DFT results

Compound; Symmetry; System; Theory; Remark; Enthalpy of formation [eV per atom]; experiment
beta-gallium selenide; P63/mmc; free-standing 2D crystal, 1-layer slab; PBE+D3; doubtful: it includes the strain energy of another functional's geometry; -0.54; -
monoclinic LuVS6; Pm; -; PET-OMAD-S (machine-learned potential); doubtful: it includes the strain energy of another functional's geometry; -0.85; -
tetragonal Ru2GaAl; P4/mmm; -; PET-OMAD-S (machine-learned potential); -; -0.47; -
orthorhombic Ag2GeS3; Cmc21; -; PBEsol; -; -0.23; formation enthalpy = -198 kJ/mol (298 K, EMF)
trigonal Cd3Hg3Be5ZnS12; P31m; -; PET-OMat-S+D3(BJ) (machine-learned potential); -; -0.64; -
2H-vanadium disulfide; -; free-standing 2D crystal, 1-layer slab; LDA; doubtful; -1.10; -
zinc-blende GaSb; F-43m; -; SCAN; doubtful: it includes the strain energy of another functional's geometry; -0.15; formation enthalpy = -41.7 kJ/mol (ZnS type, 298 K)
In5GaSb6; Cm; -; r2SCAN; -; -0.23; -
Pd4SeS7; R3; -; PET-OMAD-S (machine-learned potential); -; -0.30; -
tetragonal CsTlIBr2; P4/mmm; -; PBE; -; -1.14; -
rhombohedral YBiTe3; R3m; free-standing 2D crystal, 1-layer slab; PBE+D3(BJ); -; -0.71; -
monoclinic NiPtAg6Cu8; Pm; -; r²SCAN+rVV10; doubtful: it includes the strain energy of another functional's geometry; 0.09; -